r2SCAN gives Ti6In2Ge (titanium indium germanide) [P-62m] a states at the Fermi level of 0.69 per eV per atom.
r2SCAN predicts that intermetallic Fe3Ni2 [P4/mmm] has a states at the Fermi level of 0.67 per eV per atom.
r2SCAN gives intermetallic Mg3PdCu2 [P4/mmm] a states at the Fermi level of 0.32 per eV per atom.
r2SCAN predicts that intermetallic RuRh2Pt [P4/mmm] has a states at the Fermi level of 0.94 per eV per atom.
r2SCAN predicts that Na6IF12 [R-3] has a states at the Fermi level of 0.28 per eV per atom.
r2SCAN predicts that Pt2GaSi (platinum gallium silicide) [Pmmn] has a states at the Fermi level of 0.32 per eV per atom.
r2SCAN gives CuAuO2 (copper gold oxide) [C2/m] a states at the Fermi level of 0.47 per eV per atom.
r2SCAN gives intermetallic La6ScZn5 [Cmmm] a states at the Fermi level of 0.88 per eV per atom.
r2SCAN predicts that ordered Mg3In0.75Al0.25 [P4/mmm] has a states at the Fermi level of 0.37 per eV per atom.
r2SCAN predicts that intermetallic V2CrPd9 [P4/mmm] has a states at the Fermi level of 0.86 per eV per atom.
r2SCAN gives intermetallic FePt6Sn [P4/mmm] a states at the Fermi level of 0.49 per eV per atom.
r2SCAN predicts that intermetallic ScTiAu4 [P4/mmm] has a states at the Fermi level of 0.34 per eV per atom.
r²SCAN+rVV10 gives KMo3Te3 (potassium molybdenum telluride) [P63/m] a states at the Fermi level of 0.12 per eV per atom.
r2SCAN predicts that TiNb2Ga4 [I4/mmm] has a states at the Fermi level of 0.22 per eV per atom.
r2SCAN gives Sr3RhTi2O9 (strontium rhodium titanium oxide) [P-3m1] a states at the Fermi level of 0.27 per eV per atom.
r²SCAN+rVV10 predicts that Ba3AsI2 [C2/m] has a states at the Fermi level of 0.40 per eV per atom.